{"formula": "hexagonal La2O3", "sg": "P-3m1", "case": "H on O's site, on the 1a site with 6 La + 6 O neighbours at a mean 2.94 Å", "xc": "DD-RSH-CAM", "remark": "a further charge may be stable; this method missed its lab check", "lowest thermodynamically stable charge state [e]": 0.00}